Computed values

## single Ru adatom on the Mo(110) surface alloy with 25 at.% Pt in the outermost layer
r2SCAN+rVV10 results
remark: the added element's arrangement is assumed
shortest distance to an Mo atom at the transition state of the lowest-barrier hop: 2.18 Å
adatom z coordinate at the saddle point of the easiest hop, with the clean surface's topmost atom at z = 0: 1.79 Å
q_Bader at the saddle point of the easiest hop: -0.29 e
absolute value of the Hirshfeld-projected spin moment on the adatom, easiest-hop TS: 0.00 Bohr magnetons